Simulation summary

Formula  Symmetry  Method  Result
VMoAs₄  Cm  r2SCAN  electric field gradient Vzz at V -2.52 ×10²¹ V/m²; asymmetry parameter of the electric field gradient at V 0.85; abs(CQ) for V 3.17 MHz; highest zero-field quadrupole resonance frequency of the V nuclei 0.626 MHz; electric field gradient Vzz at Mo 5.67 ×10²¹ V/m²; asymmetry parameter of the electric field gradient at Mo 0.77
LaPt₃Ge  I4mm  r2SCAN  electric field gradient Vzz at La 2.91 ×10²¹ V/m²; asymmetry parameter of the electric field gradient at La 0.00; abs(CQ) for La 14.5 MHz; highest zero-field quadrupole resonance frequency of the La nuclei 3.11 MHz; electric field gradient Vzz at Ge -6.42 ×10²¹ V/m²; asymmetry parameter of the electric field gradient at Ge 0.00
Rb₂US₂Cl₄  C2/m  r2SCAN+rVV10  electric field gradient Vzz at Rb 0.58 ×10²¹ V/m²; asymmetry parameter of the electric field gradient at Rb 0.64; abs(CQ) for Rb 1.88 MHz; highest zero-field quadrupole resonance frequency of the Rb nuclei 1.00 MHz; electric field gradient Vzz at U -4.47 ×10²¹ V/m²; asymmetry parameter of the electric field gradient at U 0.43
LiLa(CO₃)₂  C2/c  r2SCAN  electric field gradient Vzz at Li -0.121 ×10²¹ V/m²; asymmetry parameter of the electric field gradient at Li 0.11; abs(CQ) for Li 0.117 MHz; highest zero-field quadrupole resonance frequency of the Li nuclei 0.059 MHz; electric field gradient Vzz at La -6.33 ×10²¹ V/m²; asymmetry parameter of the electric field gradient at La 0.67